When the reaction O-H* + Ru(EtCp)2 → O-Ru(EtCp)* + EtCpH (Ru(EtCp)2 = bis(ethylcyclopentadienyl)ruthenium) at a full inhibitor layer of acetic acid (bound by AcOH + OH* → C2H3O2* + H2O; 3.4 per nm²), less one molecule per cell, on amorphous SiO$_2$ with 4.1×10¹⁴ OH/cm² (1.45 nm² cell, gas at 10 Pa) is calculated with transition-state theory on optB88-vdW//r2SCAN+rVV10 (remark: not checked against measurements; one patch of a glass that a learned potential made; the slab has a lower form; with estimated vibrations), the lg(k$_{des}$/s⁻¹) for gaseous product desorption, T = 250 °C is 8.4. We ran transition-state theory on r2SCAN+rVV10 on the reaction [C6H5N]H* + Hf(NEtMe)4 → [C6H5N]Hf(NEtMe)3* + HNEtMe (Hf(NEtMe)4 = tetrakis(ethylmethylamido)hafnium) at a full inhibitor layer of aniline (bound by aniline → C6H6N* + ½ H2; 1.9 per nm²) on Ru(0001) (clean surface) (1.57 nm² cell, gas at 10 Pa) (remark: not checked against measurements; with estimated vibrations) and found that its lg(k$_{des}$/s⁻¹) for gaseous product desorption, T = 250 °C is 12.5. We ran transition-state theory on HSE06-D3(BJ)//r2SCAN+rVV10 on the reaction O-H* + Ru(EtCp)(NC4H4) → O-Ru(EtCp)* + pyrrole (Ru(EtCp)(NC4H4) = (ethylcyclopentadienyl)(pyrrolyl)ruthenium) on amorphous TiO2 with 4.1 OH per nm² (1.46 nm² cell, gas at 10 Pa) (remark: not checked against measurements; one patch of a glass that a learned potential made) and found that its lg(k$_{des}$/s⁻¹) for gaseous product desorption, T = 250 °C is 9.5. We ran transition-state theory on r2SCAN+rVV10 on the reaction C5H13O2Si* + H2O → C5H14O3Si + H* at a full inhibitor layer of trimethoxy(propyl)silane (bound by Si(nPr)(OMe)3 + H* → SiC5H13O2* + CH4O; 2.0 per nm²) on amorphous WO3 with 4.1 OH per nm² (a model of tungsten's native oxide) (1.46 nm² cell, gas at 10 Pa) (remark: this method missed its lab check on layers' densities and losses; one patch of a glass that a learned potential made) and found that its lg(k$_{des}$/s⁻¹) for gaseous product desorption, T = 250 °C is 9.1 and its log10 of the reaction probability at 250 °C is -10.3. We ran transition-state theory on r2SCAN+rVV10 on the reaction [C6H5O3P]H* + HfCl4 → [C6H5O3P]HfCl3* + HCl at a full inhibitor layer of phenylphosphonic acid (bound by PhPO3H2 + OH* → PC6H5O3* + H* + H2O; 3.3 per nm²), less one molecule per cell, on amorphous HfO2 with 6.7 OH per nm² (1.19 nm² cell, gas at 10 Pa) (remark: not checked against measurements; one patch of a glass that a learned potential made; with estimated vibrations) and found that its lg(k$_{des}$/s⁻¹) for gaseous product desorption, T = 250 °C is 12.7 and its log10 of the reaction probability at 250 °C is 0.0. We ran transition-state theory on r2SCAN+rVV10 on the reaction C4H9S* + H2O → Et2S + OH* at a full inhibitor layer of diethyl sulfide (bound by Et2S → C4H9S* + ½ H2; 2.7 per nm²) on Cu(111) (clean surface) (1.48 nm² cell, gas at 10 Pa) (remark: this method missed its lab check on layers' densities and losses) and found that its lg(k$_{des}$/s⁻¹) for gaseous product desorption, T = 250 °C is 8.8 and its log10 of the reaction probability at 250 °C is -5.0. When the reaction C3H7Cl2Si* + H2 → C3H8Cl2Si + H* at a full inhibitor layer of trichloro(propyl)silane (bound by Si(nPr)Cl3 → SiC3H7Cl2* + Cl*; 1.7 per nm²) on clean TiN (100) facet (1.78 nm² cell, gas at 10 Pa) is calculated with transition-state theory on r2SCAN+rVV10 (remark: this method missed its lab check on layers' densities and losses), the lg(k$_{des}$/s⁻¹) for gaseous product desorption, T = 250 °C is 4.1 and the log10 of the reaction probability at 250 °C is -16.0. When the reaction Mo(MeCp)(CO)(NO)* + H2 → Mo(MeCp)(CO)(NO)(H2) (which leaves the surface) on AlN(0001), with NH2 on three in four of the top Al atoms and NH3 on the rest, carrying the product of Mo(MeCp)(CO)2(NO) → Mo(MeCp)(CO)(NO)* + CO (1.00 nm² cell, gas at 10 Pa) is calculated with transition-state theory on r2SCAN+rVV10 (remark: not checked against measurements; the polar slab has an unscreened field), the lg(k$_{des}$/s⁻¹) for gaseous product desorption, T = 250 °C is 12.5 and the log10 of the reaction probability at 250 °C is -9.5. We ran transition-state theory on r2SCAN+rVV10 on the reaction O-H* + InMe3 → O-InMe2* + CH4 (InMe3 = trimethylindium) at a full inhibitor layer of (dimethylamino)trimethylsilane (bound by SiMe3(NMe2) + H* → SiC3H9* + C2H7N; 2.7 per nm²), less one molecule per cell, on amorphous Al2O3 with 7.2 OH per nm² (1.11 nm² cell, gas at 10 Pa) (remark: not checked against measurements; one patch of a glass that a learned potential made; the slab has a lower form; with estimated vibrations) and found that its lg(k$_{des}$/s⁻¹) for gaseous product desorption, T = 250 °C is 12.1 and its log10 of the reaction probability at 250 °C is -2.0. When the reaction [C2H5O]* + MoCl5 → Cl* + [C2H5O]MoCl4 at a full inhibitor layer of ethanol (bound by EtOH + OH* → C2H5O* + H2O; 4.7 per nm²), less one molecule per cell, on amorphous Ta$_2$O$_5$ with 4.7×10¹⁴ OH/cm² (1.27 nm² cell, gas at 10 Pa) is calculated with transition-state theory on optB88-vdW//r2SCAN+rVV10 (remark: not checked against measurements; in the adsorbed product the ligand only bridges to the surface; one patch of a glass that a learned potential made; the separated products may be too high; the slab has a lower form; with estimated vibrations), the lg(k$_{des}$/s⁻¹) for gaseous product desorption, T = 400 °C is 9.8. When the reaction O-H* + HfCl4 → O-HfCl3* + HCl on hexagonal La$_2$O$_3$(0001) surface with a hydroxyl density of 10.0 OH/nm² (1.20 nm² cell, gas at 10 Pa) is calculated with transition-state theory on optB88-vdW//r2SCAN+rVV10 (remark: not checked against measurements; other bonds change too; the slab has a lower form; the surface has many forms, and lower ones may exist), the lg(k$_{des}$/s⁻¹) for gaseous product desorption, T = 250 °C is 10.6. When the reaction Mo(CO)2(NO)* + H2 → Mo(CO)(NO)(H2)* + CO on β-Si3N4(0001) with 6.0 OH and 6.0 NH per nm², carrying the product of O-H* + Mo(MeCp)(CO)2(NO) → O-Mo(CO)2(NO)* + MeCpH (1.50 nm² cell, gas at 10 Pa) is calculated with transition-state theory on optB88-vdW//r2SCAN+rVV10 (remark: not checked against measurements; the precursor's own reaction is doubtful; the slab has a lower form), the lg(k$_{des}$/s⁻¹) for gaseous product desorption, T = 250 °C is 12.9.